Compound & System & Functional & Remark & Result \\
\hline
bare cubic TaN(100), distorted & MoO2Cl2 adsorbed on a full inhibitor layer of acetic acid (bound by AcOH → C2H3O2* + ½ H2; 5.2 per nm²), less one molecule per cell,, 1.54 nm² cell & r²SCAN+rVV10 & its electronic state is in doubt; the ideal slab's distortion is peculiar to this cell & shortest O–Ta distance between the molecule and the surface (O in the molecule, Ta in the surface) 1.83 Å; vertical distance of the precursor's Mo above the undisturbed layer's highest heavy atom -2.0 Å; net molecular charge in the adsorbed state (Bader partitioning) -1.96 e \\
clean (111) surface of copper & (cyclopentadienyl)trimethoxohafnium adsorbed on a full inhibitor layer of aniline (bound by aniline → C6H6N* + ½ H2; 5.4 per nm²), 1.48 nm² cell & optB88-vdW//r²SCAN+rVV10 & not checked against measurements & non-dissociative adsorption energy (negative if bound) -0.69 eV \\
β-Si₃N₄(0001) terminated with 6.0 Cl/nm² and 6.0 NH/nm² & reaction Cl* + Hf(NEtMe)4 → NEtMe* + HfCl(NEtMe)3 (Hf(NEtMe)4 = tetrakis(ethylmethylamido)hafnium), 1.50 nm² cell & r²SCAN+rVV10 & - & Bader partial charge on the reacting Si atom in the transition-state structure 3.02 e; Bader partial charge on the reacting Cl atom in the transition-state structure -0.74 e; Bader partial charge on the reacting Hf atom in the transition-state structure 2.42 e; Bader partial charge on the reacting N atom in the transition-state structure -1.22 e \\
hydroxylated m-ZrO₂(-111) surface (4.5 bridging OH/nm²) & reaction O-H* + HfCl4 → O-HfCl3* + HCl at a full inhibitor layer of (dimethylamino)trimethylsilane (bound by SiMe3(NMe2) + H* → SiC3H9* + C2H7N; 3.0 per nm²), 1.33 nm² cell, gas at 10 Pa & transition-state theory on optB88-vdW//r²SCAN+rVV10 & not checked against measurements; from a constrained structure, not a true saddle; the separated products may be too high; the top may be a constrained point on the way into the layer; with estimated vibrations & common logarithm of the net per-site reaction rate in s⁻¹ at 350 °C, competition from other reactions ignored -12.6 \\
a-HfO₂ with an OH site density of 6.7 sites/nm² & reaction O-H* + HfCl4 → O-HfCl3* + HCl at a full inhibitor layer of phenylphosphonic acid (bound by PhPO3H2 + OH* → PC6H5O3* + H* + H2O; 3.3 per nm²), 1.19 nm² cell & ωB97M-V//r²SCAN+rVV10 & not checked against measurements; one patch of a glass that a learned potential made & ΔE_rxn (separated reactants → adsorbed products) -0.89 eV; overall reaction energy, separated reactants to separated products -1.21 eV \\
methyl-functionalized amorphous SiO₂ (model of SiOCH) with 2.8 Si-CH₃/nm² and 1.4 OH/nm² & dicarbonyl(cyclopentadienyl)cobalt adsorbed on a full inhibitor layer of acetic acid (bound by AcOH + OH* → C2H3O2* + H2O; 0.7 per nm²), 1.45 nm² cell & transition-state theory on HSE06-D3(BJ)//r²SCAN+rVV10 & not checked against measurements; one patch of a glass that a learned potential made; the slab may have a lower form; with estimated vibrations & Arrhenius E_a for molecular desorption at 250 °C 0.65 eV; log10(k_des/s⁻¹) for molecular desorption at 150 °C 9.4; log10(k_des/s⁻¹) for molecular desorption at 250 °C 10.9; log10(k_des/s⁻¹) for molecular desorption at 350 °C 11.9 \\
clean (110) surface of molybdenum & (tert-butylimido)tris(dimethylamido)tantalum adsorbed on a full inhibitor layer of butanethiol (bound by BuSH → C4H9S* + ½ H2; 5.9 per nm²), less one molecule per cell,, 1.54 nm² cell, gas at 10 Pa & transition-state theory on rev-vdW-DF2//r²SCAN+rVV10 & not checked against measurements; its electronic state is in doubt; with estimated vibrations & log10(θ) at adsorption-desorption equilibrium for the intact molecule, 250 °C, reactions ignored -10.8 \\
clean (110) surface of tungsten & reaction SiMe2(tBu)(NMe2) → C8H20NSi* + H* (by C-H scission; SiMe2(tBu)(NMe2) = (tert-butyl)(dimethylamino)dimethylsilane), 1.13 nm² cell, gas at 10 Pa & transition-state theory on rev-vdW-DF2//r²SCAN+rVV10 & this method missed its lab check on sticking probabilities & Arrhenius activation energy of the surface reaction starting from the adsorbed state at 250 °C 0.26 eV; log10 of the first-order rate constant for reaction of the adsorbed species, in s⁻¹, at 250 °C 10.0; log10(k_rev/s⁻¹) at 250 °C 0.1; log10 of the reaction probability per surface collision at 250 °C -1.3 \\
a-Al₂O₃ with an OH site density of 7.2 sites/nm² & reaction C10H23OSi* + H2 → C10H24OSi + H* at a full inhibitor layer of (dimethylamino)dimethyl(octyl)silane (bound by SiMe2(nOct)(NMe2) + H* → SiC10H23* + C2H7N; 2.7 per nm²), 1.11 nm² cell, gas at 10 Pa & transition-state theory on r²SCAN+rVV10 & this method missed its lab check on layers' densities and losses; crowded by its periodic images; one patch of a glass that a learned potential made; the slab has a lower form & log10(k_rev/s⁻¹) at 250 °C 12.4; log10 of the reaction probability per surface collision at 250 °C -19.6 \\
Si(100)-2×1 fully covered by H–Si–Si–NH₂ dimers with the same orientation along the row & reaction N-H* + HfCp(NMe2)3 → N-Hf(C5H5)(NMe2)2* + HNMe2 (HfCp(NMe2)3 = (cyclopentadienyl)tris(dimethylamido)hafnium), 1.18 nm² cell & HSE06-D3(BJ)//r²SCAN+rVV10 & not checked against measurements & ΔE_rxn (separated reactants → adsorbed products) -0.88 eV; overall reaction energy, separated reactants to separated products -0.81 eV; product desorption energy 0.07 eV \\
Ru(0001)-(1×1)-H with H in fcc sites & reaction Hf(MeCp)2Me(OMe) → Hf(MeCp)2(OMe)* + Me* (Hf(MeCp)2Me(OMe) = methoxo(methyl)bis(methylcyclopentadienyl)hafnium), 1.01 nm² cell, gas at 10 Pa & transition-state theory on r²SCAN+rVV10 & this method missed its lab check on sticking probabilities; another reaction may be faster; crowded by its periodic images; from a constrained structure, not a true saddle; with estimated vibrations & log10 of the prefactor of the reaction from the adsorbed state in s⁻¹ at 250 °C 12.8; log10 of the first-order rate constant for reaction of the adsorbed species, in s⁻¹, at 250 °C 4.9 \\
hydroxylated wurtzite ZnO(0001) (5.6 bridging OH/nm²) & Mo(CO)6 adsorbed, 1.08 nm² cell & transition-state theory on optB88-vdW//r²SCAN+rVV10 & not checked against measurements; the polar slab has an unscreened field & Arrhenius E_a for molecular desorption at 250 °C 0.46 eV; log10(k_des/s⁻¹) for molecular desorption at 150 °C 11.4; log10(k_des/s⁻¹) for molecular desorption at 250 °C 12.5 \\
bare CoSi₂(111) slab with a Si-Co-Si top trilayer & reaction [C6H5N]H* + Hf(NMe2)4 → [C6H5N]Hf(NMe2)3* + HNMe2 (Hf(NMe2)4 = tetrakis(dimethylamido)hafnium) at a full inhibitor layer of aniline (bound by aniline → C6H6N* + H*; 3.6 per nm²), 1.10 nm² cell, gas at 10 Pa & transition-state theory on r²SCAN+rVV10 & not checked against measurements; from a constrained structure, not a true saddle; the final products' energy is unknown; with estimated vibrations & common logarithm of the net per-site reaction rate in s⁻¹ at 150 °C, competition from other reactions ignored -64.1; common logarithm of the net per-site reaction rate in s⁻¹ at 250 °C, competition from other reactions ignored -53.4; common logarithm of the net per-site reaction rate in s⁻¹ at 350 °C, competition from other reactions ignored -46.1 \\
Si₀.₅Ge₀.₅(100) with Si-OH and Ge-H on every dimer, zigzagging between the two sides of the row & reaction O-H* + MoO2Cl2 → O-MoO2Cl* + HCl, 1.22 nm² cell & rev-vdW-DF2//r²SCAN+rVV10 & not checked against measurements; one random arrangement of the alloy & ΔE_rxn (separated reactants → adsorbed products) -0.46 eV; overall reaction energy, separated reactants to separated products -0.37 eV; product desorption energy 0.09 eV \\
bare TiN(100) & full inhibitor layer of phenol (bound by phenol → C6H5O* + ½ H2), 1.78 nm² cell, 5.6 molecules per nm² & r²SCAN+rVV10 & its electronic state is in doubt & average O-Ti distance in the surface bonds 1.82 Å; mean Bader charge summed over the atoms of a molecule's largest adsorbed fragment -0.56 e; μ_cell(inhibited) − μ_cell(uninhibited), positive for the positive end outward -0.80 e Å \\
hydroxyl-covered hexagonal La₂O₃(0001) (OH coverage 10.0 nm⁻²) & bis(ethylcyclopentadienyl)ruthenium adsorbed on a full inhibitor layer of butanethiol (bound by BuSH + OH* → C4H9S* + H2O; 5.8 per nm²), 1.20 nm² cell, gas at 10 Pa & transition-state theory on HSE06-D3(BJ)//r²SCAN+rVV10 & not checked against measurements; crowded by its periodic images; the slab has a lower form; the surface has many forms, and lower ones may exist; with estimated vibrations & log10(θ) at adsorption-desorption equilibrium for the intact molecule, 250 °C, reactions ignored -9.8 \\
clean (111) surface of rhodium & reaction Ru(EtCp)2 → C14H17Ru* + H* (by C-H scission; Ru(EtCp)2 = bis(ethylcyclopentadienyl)ruthenium) at a full inhibitor layer of aniline (bound by aniline → C6H6N* + ½ H2; 3.0 per nm²), less one molecule per cell,, 0.99 nm² cell, gas at 10 Pa & transition-state theory on rev-vdW-DF2//r²SCAN+rVV10 & not checked against measurements; assumes that the H is carried off; its electronic state is in doubt; r2SCAN+rVV10's magnetism here may be an artefact; with estimated vibrations & common logarithm of the net per-site reaction rate in s⁻¹ at 150 °C, competition from other reactions ignored 4.1; common logarithm of the net per-site reaction rate in s⁻¹ at 250 °C, competition from other reactions ignored 3.8; common logarithm of the net per-site reaction rate in s⁻¹ at 350 °C, competition from other reactions ignored 3.1 \\
clean (010) surface of orthorhombic NiSi (Pnma, b < a and b < c) & reaction [C6H5N]H* + Ru(EtCp)2 → [C6H5N]Ru(EtCp)* + EtCpH (Ru(EtCp)2 = bis(ethylcyclopentadienyl)ruthenium) at a full inhibitor layer of aniline (bound by aniline → C6H6N* + H*; 2.7 per nm²), 1.13 nm² cell, gas at 10 Pa & transition-state theory on rev-vdW-DF2//r²SCAN+rVV10 & not checked against measurements; from a constrained structure, not a true saddle; other bonds change too; the slab has a lower form; with estimated vibrations & log10 of the first-order rate constant for reaction of the adsorbed species, in s⁻¹, at 250 °C -21.5 \\
amorphous MoO3 with 4.1 OH per nm² (a model of molybdenum's native oxide) & bis(ethylcyclopentadienyl)ruthenium adsorbed on a full inhibitor layer of butylphosphonic acid (bound by BuPO3H2 + OH* → PC4H10O3* + H2O; 3.4 per nm²), less one molecule per cell,, 1.46 nm² cell & rev-vdW-DF2//r²SCAN+rVV10 & not checked against measurements; may be too low, as electrons probably enter the slab's coarsely sampled conduction band; one patch of a glass that a learned potential made; the reference layer relaxed to a lower form & non-dissociative adsorption energy (negative if bound) -0.98 eV \\
clean (111) surface of iridium & reaction SiC5H14N* → SiC4H12N* + CH* + H* at a full inhibitor layer of (dimethylamino)trimethylsilane (bound by SiMe3(NMe2) → SiC5H14N* + ½ H2; 1.9 per nm²), 1.59 nm² cell & RPBE//r²SCAN+rVV10 & r2SCAN+rVV10 missed its lab check on layers' densities and losses & kinetic barrier 0.58 eV \\
wurtzite CoO(0001) with 5.7 bridging OH per nm² (a model of cobalt's native oxide) & reaction RuCpEt(CO)2 → Ru(C5H5)(CO)2* + Et* (RuCpEt(CO)2 = dicarbonyl(cyclopentadienyl)(ethyl)ruthenium), 1.40 nm² cell, gas at 10 Pa & transition-state theory on optB88-vdW//r²SCAN+rVV10 & r2SCAN+rVV10 missed its lab check on sticking probabilities; a lower path may exist; the product can fall back, so it assumes a further step that takes 1 s; the saddle may be that of another motion; this method nearly closes the oxide's gap; with estimated vibrations & common logarithm of the net per-site reaction rate in s⁻¹ at 150 °C, competition from other reactions ignored -13.8; common logarithm of the net per-site reaction rate in s⁻¹ at 250 °C, competition from other reactions ignored -14.0; common logarithm of the net per-site reaction rate in s⁻¹ at 350 °C, competition from other reactions ignored -14.2; common logarithm of the net per-site reaction rate in s⁻¹ at 450 °C, competition from other reactions ignored -14.3 \\
a-Ta₂O₅ with an OH site density of 4.7 sites/nm² & reaction C2H5O* + H2O → EtOH + OH* at a full inhibitor layer of ethanol (bound by EtOH + OH* → C2H5O* + H2O; 4.7 per nm²), 1.27 nm² cell, gas at 10 Pa & transition-state theory on HSE06-D3(BJ)//r²SCAN+rVV10 & r2SCAN+rVV10 missed its lab check on layers' densities and losses; one patch of a glass that a learned potential made; the slab has a lower form & Arrhenius activation energy of the surface reaction starting from the adsorbed state at 250 °C 0.56 eV; log10 of the first-order rate constant for reaction of the adsorbed species, in s⁻¹, at 250 °C 7.2; log10(k_rev/s⁻¹) at 250 °C 10.9; log10 of the reaction probability per surface collision at 250 °C -5.0 \\
disordered RuO₂ on Ru(0001) with an OH density of 3.8 nm⁻² (ruthenium native-oxide model) & reaction O-H* + HfCp2Cl2 → O-Hf(C5H5)2Cl* + HCl (HfCp2Cl2 = dichlorobis(cyclopentadienyl)hafnium), 1.57 nm² cell & optB88-vdW//r²SCAN+rVV10 & r2SCAN+rVV10 missed its lab check on barriers; a lower path may exist; its electronic state is in doubt; one patch of a glass that a learned potential made & transition-state energy referenced to the reactants at infinite separation -0.80 eV \\
a-TiO₂ (4.1 OH/nm²) bearing O-MoO₂Br* from O-H* + MoO₂Br₂ → O-MoO₂Br* + HBr & reaction MoO2Br* + H2 → MoHOBr(OH)*, 1.46 nm² cell, gas at 10 Pa & transition-state theory on r²SCAN+rVV10 & not checked against measurements; one patch of a glass that a learned potential made; the precursor's own reaction is doubtful; the product can fall back, so it assumes a further step that takes 1 s; with estimated vibrations & common logarithm of the net per-site reaction rate in s⁻¹ at 150 °C, competition from other reactions ignored -15.2; common logarithm of the net per-site reaction rate in s⁻¹ at 250 °C, competition from other reactions ignored -12.3; common logarithm of the net per-site reaction rate in s⁻¹ at 350 °C, competition from other reactions ignored -12.2; common logarithm of the net per-site reaction rate in s⁻¹ at 450 °C, competition from other reactions ignored -12.2 \\